DFT results

PBEsol gives intermetallic LaAg$_3$Al$_2$ (No. 191) (r2SCAN structure) a ⟨v$_F$⟩ of 5.38 ×10⁵ m/s.